DFT results

Crystal & Space group & Functional & Other spins edge below the valence band top [eV] & Other spins edge above the conduction band bottom [eV] \\
\hline
F6 K1 Li1 Ru1 & #149 & r²SCAN & 0.75 & 1.80 \\
Li$_3$CmI$_6$ & #5 & r2SCAN+rVV10 & 0.22 & 0.68 \\
Pb2US4 & Pbam & r2SCAN+rVV10 & 0.83 & 0.32 \\
F5 Mo1 O1 Tl2 & #107 & r2SCAN+U+rVV10 & 1.09 & 0.60 \\
EuAgMo2O8 & I-4 & r²SCAN & 0.06 & 2.62 \\
Cl5 Rb1 V1 & #44 & r2SCAN+U+rVV10 & 0.60 & 0.77 \\
Ba1 Cl6 K1 V1 & #163 & r2SCAN+U+rVV10 & 0.70 & 1.21 \\
Fe3 Ir1 O12 Sr4 & #83 & r2SCAN+U & 0.22 & 0.14 \\
Ca1 F8 Li1 Pu1 & #5 & r2SCAN+U & 0.34 & 0.98 \\
Tb2Co(SO4)2(TeO3)2 & P-1 & r2SCAN+U & 0.05 & 0.37 \\
B4 Gd1 Mo1 & #55 & r²SCAN & 0.33 & 0.01 \\
LiCrV(P2O7)2 & P1 & r2SCAN+U & 0.87 & 0.87 \\